{"compound": "rhombohedral LiAgTa₂O₆", "space_group": "R3̄", "system": "2 + 2 superlattice", "method": "PBEsol", "formation energy [eV per atom]": -2.38}
{"compound": "TiVCo4Sn2", "space_group": "P4/mmm", "system": "1 + 1 superlattice", "method": "LDA", "remark": "doubtful", "density of states within about 0.4 eV of the Fermi level [states/eV per atom]": 0.928, "spin polarisation near the Fermi level [%]": 10.50}
{"compound": "orthorhombic HfTiTa₂N₄", "space_group": "Pmm2", "system": "2 + 2 superlattice", "method": "PBE", "mean distance from Ti to its 6 nearest neighbours [Å]": 2.207}
{"compound": "Ni2Cu2AlIn", "space_group": "P3m1", "system": "1 + 1 superlattice", "method": "PBEsol", "formation energy [eV per atom]": 0.08}
{"compound": "WTe₂ (tungsten(IV) telluride)", "system": "two-dimensional crystal, two layers, parallel, Te over Te", "method": "WC", "electron affinity [eV]": 3.64}
{"compound": "tetragonal FeCo₂CSn", "space_group": "P4/mmm", "method": "PBE", "density of states within about 0.4 eV of the Fermi level [states/eV per atom]": 0.796, "spin polarisation near the Fermi level [%]": -12.10, "largest spin moment on one atom [μB]": 1.274}
{"compound": "Nb2Ta2S3Te3Se2", "space_group": "P3m1", "method": "PBE+rVV10L", "density of states within about 0.4 eV of the Fermi level [states/eV per atom]": 0.763}
{"compound": "tetragonal Cd₂MgZnTe₄", "space_group": "I4̄", "system": "1 + 1 superlattice", "method": "PBEsol", "formation energy [eV per atom]": -0.49}
{"compound": "orthorhombic Pb₂Si₂CGe₃", "space_group": "Pmm2", "method": "LDA", "calculated band gap [eV]": 0.00}
{"compound": "trigonal ordered Ga₀.₅Al₀.₅N", "space_group": "P3m1", "method": "GW (G0W0 from PBE)", "calculated band gap [eV]": 4.31}
{"compound": "tetragonal PbZrO₃ (lead(II) zirconate)", "space_group": "P4mm", "method": "PBEsol", "hole mass (harmonic mean over directions) [m_e]": 0.563}
{"compound": "TaNbMo2As4", "space_group": "P-1", "system": "2 + 2 superlattice", "method": "PET-MAD-S 1.6 (machine-learned potential)", "volume [Å³ per atom]": 17.1}
{"compound": "NbS₂ (niobium(IV) sulfide)", "system": "two-dimensional crystal, two layers, turned 180°, S over S", "method": "SCAN", "density of states within about 0.2 eV of the Fermi level [states/eV per atom]": 0.544}
{"compound": "ZrSSe", "system": "two-dimensional crystal, two layers, turned 180°, S over Zr", "method": "LDA", "binding energy of the two layers [J/m²]": 0.191}
{"compound": "Bi₂Se₂Te", "system": "two-dimensional crystal, two layers, parallel, Se over Bi", "method": "PBE+D3(BJ)", "binding energy of the two layers [J/m²]": 0.339}
{"compound": "trigonal Cu₂AlInO₄", "space_group": "P3m1", "system": "1 + 1 superlattice", "method": "PBE+D3(BJ)", "remark": "doubtful: it includes the strain energy of another functional's geometry", "formation energy [eV per atom]": -1.28}
{"compound": "rhombohedral MnFeC₂O₆", "space_group": "R32", "system": "2 + 2 superlattice", "method": "PBEsol", "remark": "not the ground state", "net magnetic moment [μB per atom]": 0.90}
{"compound": "orthorhombic Cd₂Mg₂SeTe₃", "space_group": "Pmm2", "method": "PET-OMat-S (machine-learned potential)", "elastic Debye temperature [K]": 177.9}
{"compound": "rhombohedral InGaSbBi", "space_group": "R3m", "system": "1 + 1 superlattice", "method": "PBE+D3", "calculated band gap [eV]": 0.00}
{"compound": "GaS (gallium monosulfide)", "system": "two-dimensional crystal, two layers, parallel, S over S", "method": "r2SCAN+D3(BJ)", "ionization potential [eV]": 6.27}
{"compound": "rhombohedral Ag₂TaNbO₆", "space_group": "R32", "system": "2 + 2 superlattice", "method": "AM05", "remark": "doubtful: it includes the strain energy of another functional's geometry", "formation energy [eV per atom]": -1.94}
{"compound": "monoclinic Co₂NiPdGeSi₃", "space_group": "Pm", "system": "1 + 1 superlattice", "method": "PBEsol", "density [g/cm³]": 7.247, "mean distance to the nearest neighbour [Å]": 2.296, "lattice constant a [Å]": 5.289, "lattice constant b [Å]": 3.217, "lattice constant c [Å]": 5.924, "β of the conventional cell [°]": 90.49}
{"compound": "Ba2Sr2TeSe3", "space_group": "P4/mmm", "system": "1 + 1 superlattice", "method": "PBE", "mean electron effective mass [electron masses]": 0.39}
{"compound": "trigonal Mo₂S₂TeSe", "space_group": "P3m1", "system": "1 + 1 superlattice", "method": "PET-OMat-S+D3(BJ) (machine-learned potential)", "volume [Å³ per atom]": 19.4}
{"compound": "trigonal Cd₂ZnS₃", "space_group": "P3m1", "method": "HSE03", "calculated band gap [eV]": 2.15}
{"compound": "Na4SiGeO6", "space_group": "Cm", "system": "1 + 1 superlattice", "method": "LDA", "volume [Å³ per atom]": 12.8}
{"compound": "trigonal ordered InSb₀.₅As₀.₅", "space_group": "P3m1", "system": "1 + 1 superlattice", "method": "PBE+D3(BJ)", "volume [Å³ per atom]": 31.5}
{"compound": "orthorhombic ZrTi₂VSi₄", "space_group": "Pmmm", "method": "RPBE", "density of states within about 0.4 eV of the Fermi level [states/eV per atom]": 0.648}
{"compound": "trigonal Ta₂NbVC₂", "space_group": "P3m1", "system": "2 + 2 superlattice", "method": "PBE", "density [g/cm³]": 11.01, "mean distance to the nearest neighbour [Å]": 2.150, "lattice constant a [Å]": 3.083, "lattice constant c [Å]": 19.42, "mean distance from Nb to its 3 nearest neighbours [Å]": 2.184, "mean distance from V to its 3 nearest neighbours [Å]": 2.084}
{"compound": "rhombohedral BaSrHfSnO₆", "space_group": "R3̄m", "system": "2 + 2 superlattice", "method": "PBE", "volume [Å³ per atom]": 14.4}
{"compound": "monoclinic Mn₂Fe₂Pt₂CoNi", "space_group": "Pc", "system": "2 + 2 superlattice", "method": "MACE-MPA-0 (machine-learned potential)", "volume [Å³ per atom]": 13.0}
{"compound": "hexagonal Co₂AgPd", "space_group": "P6̄m2", "system": "4 + 4 superlattice", "method": "PBE", "volume [Å³ per atom]": 14.0}